First-principles data

crystal, symmetry, method, remark, result
In7GeIrO8, #216, HSE06 with spin–orbit coupling, -, undoped carriers of each sign (900 K) 4.3e+16 per cm³
MgHg2Te3, #9, HSE06 with spin–orbit coupling, -, undoped carriers of each sign (600 K) 5.4e+15 per cm³; undoped carriers of each sign (900 K) 1.3e+17 per cm³
Ga2Te3, #109, HSE06 with spin–orbit coupling, -, undoped carriers of each sign (900 K) 1.2e+16 per cm³
CuScAs2O7, #5, r²SCAN with spin–orbit coupling, "The undoped crystal's own electrons and holes change the coefficient by 10 μV/K or more up to 10¹⁹ per cm³ at 600 K and up to 10²⁰ at 900 K, and the second set's often at heavier doping and lower temperature too. Those values, of which some even have their sign reversed, hang on the gap, and on giving electrons and holes the same relaxation time. r2SCAN usually makes a gap too narrow. HSE06 gives these bands a gap of 2.11 eV; The holes are so heavy that they may hop rather than move in bands, which the calculation assumes", undoped carriers of each sign (600 K) 1e+18 per cm³; undoped carriers of each sign (900 K) 1.1e+19 per cm³
Se, #20, HSE06 with spin–orbit coupling, -, undoped carriers of each sign (900 K) 1.2e+15 per cm³
ordered ZnTe0.25Se0.75, #160, HSE06 with spin–orbit coupling, -, undoped carriers of each sign (900 K) 7e+15 per cm³
MgHg2Se3, #44, r²SCAN with spin–orbit coupling, "The undoped crystal's own electrons and holes change the coefficient by 10 μV/K or more up to 10¹⁸ per cm³ at 600 K and up to 10¹⁹ at 900 K, and the second set's often at heavier doping and lower temperature too. Those values, of which some even have their sign reversed, hang on the gap, and on giving electrons and holes the same relaxation time. r2SCAN usually makes a gap too narrow. HSE06 gives these bands a gap of 0.88 eV", undoped carriers of each sign (300 K) 4.2e+14 per cm³; undoped carriers of each sign (600 K) 1.3e+17 per cm³; undoped carriers of each sign (900 K) 1.2e+18 per cm³
ordered ZnTe0.2Se0.8, #160, HSE06 with spin–orbit coupling, -, undoped carriers of each sign (600 K) 1.3e+14 per cm³; undoped carriers of each sign (900 K) 9.9e+15 per cm³
BaCu2SnSe4, #40, r²SCAN with spin–orbit coupling, "The undoped crystal's own electrons and holes change the coefficient by 10 μV/K or more up to 10¹⁹ per cm³ at 900 K, and the second set's often at heavier doping and lower temperature too. Those values, of which some even have their sign reversed, hang on the gap, and on giving electrons and holes the same relaxation time. r2SCAN usually makes a gap too narrow. HSE06 gives these bands a gap of 1.50 eV", undoped carriers of each sign (600 K) 3e+16 per cm³; undoped carriers of each sign (900 K) 1.1e+18 per cm³
SrMgBiF, #129, HSE06 with spin–orbit coupling, -, undoped carriers of each sign (600 K) 1.4e+16 per cm³; undoped carriers of each sign (900 K) 3.7e+17 per cm³
AlGeSe, #166, HSE06 with spin–orbit coupling, -, undoped carriers of each sign (600 K) 3.4e+14 per cm³; undoped carriers of each sign (900 K) 3.7e+16 per cm³
YAgSi, #189, r²SCAN with spin–orbit coupling, "The undoped crystal's own electrons and holes change the coefficient by 10 μV/K or more up to 10²⁰ per cm³ at 300 K, up to 10²¹ at 600 K and up to 10²¹ at 900 K, and the second set's often at heavier doping and lower temperature too. Those values, of which some even have their sign reversed, hang on the overlap, and on giving electrons and holes the same relaxation time. r2SCAN can close a real gap. HSE06 gives these bands no gap", undoped carriers of each sign (300 K) 2.4e+20 per cm³; undoped carriers of each sign (600 K) 3.1e+20 per cm³; undoped carriers of each sign (900 K) 4.1e+20 per cm³